First-principles data

Compound; Space group; Case; Functional; Result
Na₈InAg₃Pb₄; No. 187; -; PBE; electronic DOS in a window of about ±0.4 eV centered on the Fermi energy 0.407 states/eV per atom
ordered PtS₀.₂Se₁.₂Te₀.₆; No. 156; +1% biaxial strain in the (0001) plane; optB88-vdW; electronic DOS in a window of about ±0.4 eV centered on the Fermi energy 0.345 states/eV per atom
NbW₃S₈; No. 25; +2.4% uniaxial strain along [001]; PBE; electronic DOS in a window of about ±0.4 eV centered on the Fermi energy 0.223 states/eV per atom
Ta₃TiSi₈; No. 21; -2.4% uniaxial strain along [010]; LAK; "electronic DOS in a window of about ±0.4 eV centered on the Fermi energy 0.257 states/eV per atom; ΔE vs. the undeformed cell 9.040 meV atom⁻¹; axial stress under uniaxial loading (tensile positive) -8.744 GPa"
NiPtAg₂Co₄; No. 123; -; vdW-DF; "electronic DOS in a window of about ±0.4 eV centered on the Fermi energy 1.427 states/eV per atom; spin polarization around the Fermi energy -77.52 %; highest spin moment of any atom 1.675 Bohr magnetons"
HfTa₄W₂C₇; No. 160; +0.75% biaxial strain in the (0001) plane; r²SCAN; "electronic DOS in a window of about ±0.4 eV centered on the Fermi energy 0.329 states/eV per atom; ΔE vs. the undeformed cell 2.070 meV atom⁻¹; half-trace of the in-plane stress tensor (compression negative) 4.271 GPa"
Si6C; R3m; -2.25% uniaxial strain along [11-20], other dimensions held; GFN1-xTB (tight binding); "electronic DOS in a window of about ±0.4 eV centered on the Fermi energy 0.096 states/eV per atom; ΔE vs. the undeformed cell 4.272 meV atom⁻¹; axial stress under uniaxial loading (tensile positive) -3.318 GPa"
Ba2Pt5Pd5; Cmmm; -2.25% biaxial strain in the (001) plane, other dimensions held; PBEsol; "electronic DOS in a window of about ±0.4 eV centered on the Fermi energy 0.696 states/eV per atom; ΔE vs. the undeformed cell 22.99 meV atom⁻¹; half-trace of the in-plane stress tensor (compression negative) -8.716 GPa"
Ti₃C₂Si; No. 194; -; PBEsol; electronic DOS in a window of about ±0.4 eV centered on the Fermi energy 0.304 states/eV per atom
Ni₃B; No. 62; +1.2% uniaxial strain along [010]; r²SCAN; "electronic DOS in a window of about ±0.4 eV centered on the Fermi energy 0.835 states/eV per atom; ΔE vs. the undeformed cell 0.875 meV atom⁻¹; axial stress under uniaxial loading (tensile positive) 2.516 GPa"
ordered Zr₀.₁₂₅Ti₀.₈₇₅Si; No. 47; -; revTPSS; electronic DOS in a window of about ±0.4 eV centered on the Fermi energy 0.590 states/eV per atom
AuCuSn₂; No. 148; +2% biaxial strain in the (0001) plane; PBE; electronic DOS in a window of about ±0.4 eV centered on the Fermi energy 0.335 states/eV per atom